formula & symmetry & case & theory & remark & formation energy [eV] \\
\hline
BaMg4Ge3 & P4/mmm & neutral V(Mg) center, 32-atom cell, from the pure elements & optB88-vdW & doubtful: it includes the strain energy of another functional's geometry & 1.08 \\
Sn4GeS4Se & Cm & neutral Sn vacancy (site 1 of 4), 30-atom cell, from the pure elements & HSE & doubtful: it includes the strain energy of another functional's geometry & 0.00 \\
Ca2MgRuO6 & C2/m & neutral V(Ru) center, 40-atom cell, from the pure elements & PET-OMat-S (machine-learned potential) & - & 9.37 \\
Pt3Pd13 & Amm2 & neutral Pt-on-Pd antisite (site 7 of 7), 32-atom cell, Pt-rich & SOGGA11 & doubtful: it includes the strain energy of another functional's geometry & -0.05 \\
Hg2Zn5S4Se3 & Cm & neutral Hg(S) center (site 1 of 4), 42-atom cell, from the pure elements & HSE & doubtful: it includes the strain energy of another functional's geometry & 4.75 \\
SnPtSSe3 & P3m1 & neutral V(Sn) center, 24-atom cell, from the pure elements & MACE-MPA-0 (machine-learned potential) & doubtful: it includes the strain energy of another functional's geometry & 3.80 \\
TiNb4WC4 & P-1 & neutral V(Nb) center (site 2 of 2), 30-atom cell, from the pure elements & SCAN+rVV10 & doubtful: it includes the strain energy of another functional's geometry & 4.29 \\
Zr5N2 & P-1 & neutral V(Zr) center (site 1 of 3), 28-atom cell, N-rich & DFT-LDA & doubtful: it includes the strain energy of another functional's geometry & 2.23 \\
Li2PtAl & F-43m & neutral Li(Pt) center, 64-atom cell, from the pure elements & mBEEF & doubtful: it includes the strain energy of another functional's geometry & 2.79 \\
Ag3O & P-31m & neutral Ag vacancy, 24-atom cell, O-rich & GGA-PBEsol & - & 1.13 \\
Ca6LaTe8 & I4/mmm & neutral Te vacancy (6-fold site), 30-atom cell, from the pure elements & GGA-PBEsol & - & 1.69 \\
In6N5As & P31m & neutral As(In) center (site 2 of 3), 36-atom cell, from the pure elements & r²SCAN & - & 2.33 \\